- NbTaO₅ (space group I4mm, tetragonal), pressure: 2 GPa: DFT (PBE) change in volume -1.420 %
- GeBi2S2Te2 (space group I-4m2), at 8 GPa: DFT (PBE) change in volume -12.64 %
- AgRb₅Te₃ (space group P6̄2m, hexagonal), pressure: 2 GPa: r2SCAN meta-GGA change in volume -16.00 %
- HgBiO2 (space group P4mm), at 8 GPa: DFT (PBE) change in volume -18.24 %
- AlIn₂Cu₃O₆ (space group C2/m, monoclinic), pressure: 3 GPa: DFT (PBE) change in volume -2.262 %
- CdBeNCl (space group P3m1, trigonal), pressure: 5 GPa: DFT (PBEsol) change in volume -8.164 %
- ordered Ta₀.₅Nb₀.₅N (space group P3m1, trigonal), pressure: 10 GPa: r2SCAN meta-GGA change in volume -3.794 %
- In₂PN (space group P3m1, trigonal), pressure: 1 GPa: DFT (PBE) change in volume -1.259 %
- Sn₂Rb₂H₅Br (space group P4/mmm, tetragonal), pressure: 2 GPa: DFT (PBE) change in volume -9.277 %
- Bi₂PrO₄I (space group P4/mmm, tetragonal), pressure: 4 GPa: DFT (PBEsol) change in volume -5.497 %
- AlIn₆P₃Sb₄ (space group R3m, rhombohedral), pressure: 1 GPa: DFT (PBEsol) change in volume -1.821 %
- Bi₂GaTl (space group P4/mmm, tetragonal), pressure: 1.5 GPa: DFT (PBE) change in volume -3.550 %
- tetragonal TlS (space group I4/mcm, tetragonal), pressure: 4 GPa: r2SCAN meta-GGA change in volume -10.03 %
- Ge2Si5C5 (space group Cm), at 4 GPa: r2SCAN meta-GGA (remark: doubtful: the cells may differ in a second way, such as a distortion that only some of them made, so their differences needn't come from the stated change) change in volume -8.327 %
- InB₃N₂As₂ (space group R3m, rhombohedral), pressure: 4 GPa: DFT (PBEsol) change in volume -2.602 %
- 3R-WSe₂ (space group R3m, rhombohedral), pressure: 3 GPa: PBE+D3(BJ) change in volume -4.732 %